- OH-containing amorphous SiO₂ (OH/Si molar ratio 1/6, cell composition Si₃₆O₇₅H₆), reaction Si-O + HCl → Si-Cl + H-O of one molecule with one Si-O bond, at one 1.61 Å bond picked for a low product, with the attacked Si bonded to 4 O, and the leaving O to 2 Si at an angle of 141° to the bond, before the molecule comes: r²SCAN+rVV10 (remark: the glass is a bond-switching model) Bader effective charge of the Si being attacked 3.27 e, net atomic charge of the leaving O from Bader analysis -1.64 e
- gas-phase reaction MoO2Br2 + SiH(NH2)3 → MoH(O)2Br + SiBr(NH2)3, second reactant: a molecular model of a hydride on nitride; surface modeled: silicon nitride: PBE0-D3(BJ)//ωB97X-D3(BJ) (ωB97X-V for some structures) (remark: not checked against measurements; the saddle lies below the separated products; another of the model's groups binds in the highest saddle, which may lie too low) singlet TS enthalpy relative to isolated reactants (T = 298 K) 13.7 kJ mol⁻¹
- orthorhombic HfO₂(100)/amorphous Al₂O₃ stack, O atom (bonded to 1 Al at 1.75 Å and 2 Hf at 2.10 to 2.13 Å; at the interface) in a stack: hybrid DFT (HSE06) (remark: one small model of the interface) ground-state intrinsic atomic orbital (IAO) charge on the oxygen atom -0.82 e
- Hf₀.₅Zr₀.₅O₂:Al (Pca2₁, 6.25% cation-site substitution, 1.56% of O sites vacant for charge balance), (111) film at -1% biaxial strain, one quasi-random Hf15Zr15Al2O63 cell, lowest unconstrained path found for polarization reversal in 32 formula units: HSE06 on r²SCAN+rVV10 geometries (remark: not checked against measurements) energy barrier to polarisation reversal, ΔEb 15.6 meV per formula unit
- Si(111), with one H on each top Si atom, after replacing 5.2 H per nm² by Br, 1.15 nm² cell: rev-vdW-DF2//r²SCAN+rVV10 (remark: r2SCAN+rVV10 missed its lab check on level shifts) ΔV_vac relative to the unmodified surface, referenced to the bulk-like potential in the slab interior 0.63 eV
- C6H6 adsorbed on Si-terminated tetragonal MoSi2(112) precovered with 16.9 Si per nm², 1.24 nm² cell: r²SCAN+rVV10//rev-vdW-DF2 (remark: the same calculation in rev-vdW-DF2 missed its lab check on clean surfaces; the surface itself rearranges; the layer rearranges into a lower form than its reference; the layer has a lower arrangement that the search missed) chemisorption or physisorption energy (negative if bound) -1.00 eV, change in adsorbate binding energy from the clean surface (positive = weakened, negative = strengthened) -0.06 eV
- (100) surface of brookite (Pbca) TiO2, long axis a, with water at a chemical potential of -1.0 eV from a free molecule's energy at 0 K, lowest termination found: r²SCAN+rVV10 (remark: not checked against measurements) water coverage 3.6 H2O per nm²
- wurtzite Zn0.67Mg0.33O with Hf on 4.17% of the cation sites and compensating vacancies on 4.17% of the cation sites, stress-free, one quasi-random Zn28Mg16Hf2O48 cell, single domain: DFT (PBEsol) (remark: not checked against measurements) elastic stiffness constant C11 175 GPa, elastic stiffness constant C12 106 GPa, elastic stiffness constant C13 91 GPa, elastic stiffness constant C33 122 GPa, elastic stiffness constant C44 42 GPa
- SiH₂Cl* → SiH₂* + Cl* step on the Si-terminated RhSi(011) slab (MnP prototype, axes b < a < c): RPBE//rev-vdW-DF2 barrier height from the adsorbed reactant to the transition state 0.11 eV
- reaction cyclo[C(CH3)CH2CH2CHCH]* → MeCpH* + H* on Pt(111), MeCpH: 1-methylcyclopentadiene: optB88-vdW//rev-vdW-DF2 (remark: the same calculation in rev-vdW-DF2 missed its lab check) barrier height from the adsorbed reactant to the transition state 0.81 eV
- chlorine-on-oxygen substitutional defect in InGaZnO₄ (amorphous), at an O site originally bonded to Ga at 1.93 Å, Zn at 1.95 Å, Ga at 1.97 Å: DFT (r2SCAN) (remark: a learned potential made the glass; not checked against measurements; one site in one model; includes a lasting rearrangement of the glass) (1+/1-) thermodynamic transition level below the conduction band edge -1.14 eV
- Ta–ligand bond scission in Ta((CH₃)₃CN)* forming Ta* and (CH₃)₃CN* on TaSi₂(101̄2) with Si termination: harmonic transition-state theory on RPBE//rev-vdW-DF2 log10(k1/s⁻¹), forward step, T = 200 °C 1.4, log10(k1/s⁻¹), forward step, T = 300 °C 3.4, log10(k1/s⁻¹), forward step, T = 400 °C 4.9, log10(k_rev/s⁻¹) at 300 °C, per site at unit coverages 10.7
- amorphous In-Ga-Zn oxide (In:Ga:Zn = 1:3:6), Ga atom (bonded to 4 O; 2.21 Å from the defect) at interstitial H (charge -1; as H on metal; nearest metals Ga at 1.7 Å, Zn at 1.8 Å, Ga at 2.2 Å, Ga at 2.6 Å and In at 3.5 Å): DFT (r2SCAN) (remark: such values missed their lab check; a learned potential made the glass; usually not the lowest form at this charge) NQCC C_Q for Ga-71 11.4 MHz, electric-field-gradient (EFG) asymmetry η 0.62
- the gas-phase dissociation AsMe2(SMe) → AsMe(SMe) + CH3: CCSD(T)//ωB97X-D3(BJ) (remark: not checked against measurements) bond cleavage energy at 0 K 2.57 eV
- dissociation of NiFCl⁻ into NiCl and F⁻ in the gas phase: ωB97M-V//ωB97X-D3(BJ) (remark: not checked against measurements; an electronic state is unsure) 0 K dissociation energy 3.87 eV
- β-Ga2O3 (space group C2/m), Sn on Ga's site next to interstitial O, charge -1, on the O site with 3 Ga at 1.84 to 1.94 Å and the Ga site with 6 O at 1.94 to 2.07 Å, atom: Sn with 7 O at 2.06 to 2.21 Å, part of the defect: r²SCAN ΔSCF (remark: such values missed their lab check, which had only other elements) Sn 3d XPS chemical shift vs. Sn on the Ga site (q = +1) -0.94 eV, Sn 3d initial-state CLS vs. Sn_Ga (q = +1) -0.87 eV, final-state component of the Sn 3d CLS (vs. Sn_Ga with q = +1) -0.07 eV
- reactant complex of the gas-phase reaction Si(CH3)3(NHSi(CH3)3) + SiF(OH)(OSiH3)2 → Si(CH3)3(OSiF(OSiH3)2) + Si(CH3)3(NH2), singlet; second reactant: a molecular model of a silanol beside a fluoride; surface modeled: silica: r²SCAN-D4//ωB97X-D3(BJ) (remark: not checked against measurements) enthalpy change from the free reactants at 298 K -44.2 kJ mol⁻¹
- an O vacancy with added 2 H near the interface of amorphous Al2O3 on amorphous InGa3Zn2O8, 5.2 Å into the amorphous Al2O3 from interface 1: hybrid DFT (HSE06) (remark: one site in one model) integrated spin density in charge state 0 0.00 μB
- substrate-free HfO₂ film 5 cation layers thick, cut parallel to the (1̄11) plane of the monoclinic P21/c crystal, at +1.5% biaxial strain, bare: r²SCAN+rVV10 (remark: not checked against measurements) mean cation–O bond length for 2-coordinate O at the surface 1.98 angstrom, Bader partial charge averaged over surface oxygen atoms bridging 2 cations -1.21 e, mean cation–O bond length for 3-coordinate O at the surface 2.16 angstrom, Bader partial charge averaged over surface oxygen atoms bridging 3 cations -1.34 e, mean cation–O bond length for 4-coordinate O at the surface 2.20 angstrom, Bader partial charge averaged over surface oxygen atoms bridging 4 cations -1.36 e
- bare Mo(110), C atom (in CO; bonded to O, and to 3 Mo of the surface) of the adsorbed product of the step Ru(dmbd)(CO)3 → Ru(dmbd)(CO)2* + CO* (dmbd = 2,3-dimethylbutadiene), coverage 0.89 per nm²: RPBE ΔSCF on r²SCAN+rVV10 geometries (remark: its lab check passed, but had no case like this; the product may have lower forms) EB(C 1s) (EF = 0, calibrated to one experimental line) 284.49 eV
- gas-phase reaction SiCl3(CH2CH2CH3) + Si(OH)2(OSiH3)2 → Si(OH)(OSiH3)2(OSiCl2(CH2CH2CH3)) + HCl, second reactant: a molecular model of a geminal silanol; surface modeled: silica: ωB97X-D3(BJ) entropy of activation at 298 K and 1 bar (singlet pathway, from separated reactants) -230.4 J/(mol K), ZPE(TS) − ΣZPE(isolated reactants) for the singlet path 2.4 kJ mol⁻¹
- gas-phase dissociative electron attachment e⁻ + BMe3 → BMe2⁻ + CH3: B2GP-PLYP-D3(BJ)//ωB97X-D3(BJ) (remark: not checked against measurements) thermodynamic threshold (T = 0 K) 4.36 eV
- RuAl(110) (clean surface), F atom (bonded to N; one of 3 alike) of intact adsorbed NF3, coverage 1.00 per nm²: r²SCAN ΔSCF on r²SCAN+rVV10 geometries (remark: its lab check passed, but had no case like this; at best metastable, as a reacted form is lower) EB(F 1s) (EF = 0, calibrated to one experimental line) 685.18 eV
- oxygen vacancy near the a-SiO₂/a-InGaZnO₄ interface (model 2), 1.8 Å into the amorphous SiO2 from interface 1, total charge 0, reaction: Si-Si + HCl → Si-Cl + H-Si: RPBE (remark: one path at one site in one model; may include a change elsewhere in the stack; not checked against measurements) Ea (forward) 0.45 eV, Ea,rev 2.93 eV, ΔE_rxn -2.48 eV